| Compound | Space group | Theory | Result | measured |
|---|---|---|---|---|
| brownmillerite dicalcium aluminate | - | hybrid DFT (HSE06) | calculated least direct gap 5.31 eV | - |
| MoGd2O5 | #8 | DFT (r2SCAN) | calculated least direct gap 0.33 eV | - |
| GeW2O7 | P21 | r2SCAN+U+rVV10 | calculated least direct gap 1.14 eV | - |
| NiP2Se7 | #19 | r2SCAN+rVV10 | calculated least direct gap 0.35 eV | - |
| WZr2O7 | #1 | r2SCAN+rVV10 | calculated least direct gap 2.07 eV | - |
| SnF4 (tin tetrafluoride) | #139 | hybrid DFT (HSE06) | calculated least direct gap 5.85 eV | - |
| Cs8TeSe3 | Pm | hybrid DFT (HSE06) | calculated least direct gap 2.68 eV | - |
| Sc2Br3 | #12 | DFT (r2SCAN) | calculated least direct gap 0.95 eV | - |
| Li2AuF6 | P42/mnm | hybrid DFT (HSE06) | calculated least direct gap 2.64 eV | - |
| MoSn3O6 | #182 | r2SCAN+rVV10 | calculated least direct gap 0.19 eV | - |
| Cu3SiO4 | #5 | hybrid DFT (HSE06) | calculated least direct gap 1.43 eV; density 5.25 g/cm³; energy above competing phases 142 meV/atom | - |
| HgGeMoBr6 | #2 | r2SCAN+rVV10 | calculated least direct gap 1.68 eV | - |
| W2NiO7 | #2 | r2SCAN+U+rVV10 | calculated least direct gap 2.56 eV | - |
| SnWO4 (stannous tungstate) | #52 | hybrid DFT (HSE06) | calculated least direct gap 2.41 eV; density 7.31 g/cm³; energy above competing phases 11 meV/atom | SnWO4 (β, P213): optical gap = 2.91 eV (powder, microcubes) |
| RuFeCo2S5 | #82 | r2SCAN+rVV10 | calculated least direct gap 0.15 eV | - |
| GeTeS | #14 | r2SCAN+rVV10 | calculated least direct gap 1.31 eV | - |